DFT results

LaIr2Ga2 in P4/nmm by PBE => E_form -0.72 eV per atom
BaPbP in P4/nmm by r2SCAN => E_form -0.85 eV per atom
HgTeO2F4 in P-1 by r2SCAN+rVV10 => E_form -1.64 eV per atom
ZnWO4 in I-4 by rev-vdW-DF2 => E_form -1.97 eV per atom; vs experimental value: ZnWO4 (P2/c): formation enthalpy = -293 kcal/mol (298 K)
ScGaN2 in R3m by HSE06+D3 => E_form -1.12 eV per atom
NbCo2Ni in P4/mmm by r2SCAN => E_form -0.10 eV per atom
NiIn2 in Cmcm by r2SCAN => E_form -0.18 eV per atom
LaNi2Th2N5 in Immm by PBEsol => E_form -1.12 eV per atom
HfOsPt2 in P-3m1 by r2SCAN => E_form -0.80 eV per atom
Li2RaBaH6 in P4/mmm by r2SCAN => E_form -0.59 eV per atom
ScZnAsO in R-3m by HSE06+D3 => E_form -1.81 eV per atom
LaThAu in Pnma, no spin by r2SCAN+rVV10 => E_form -0.43 eV per atom
YTa5Ru4 in P4/mmm by r2SCAN => E_form -0.39 eV per atom
NaAlTe2 in I-42d by r2SCAN+rVV10 => E_form -0.80 eV per atom
CeRe2 in Fd-3m by PBE => E_form -0.02 eV per atom
AcRh2 in Fd-3m by r2SCAN => E_form -0.60 eV per atom
ScMn4Al8 in I4/mmm by r2SCAN => E_form -0.34 eV per atom
YAl(BO3)2 in R-3 by r2SCAN => E_form -3.16 eV per atom
Nd3CuAl5 in P-3m1 by r2SCAN => E_form -0.50 eV per atom
NdIr3B2 in P6/mmm by r2SCAN => E_form -0.71 eV per atom
johachidolite (CaAlB3O7) by r2SCAN => E_form -2.96 eV per atom
Na7Dy3Cl16 in P-1 by r2SCAN => E_form -2.34 eV per atom
KIF6 in R-3 by vdW-DF-cx => E_form -2.01 eV per atom
BaIn2O4 in P2/c by r2SCAN => E_form -2.15 eV per atom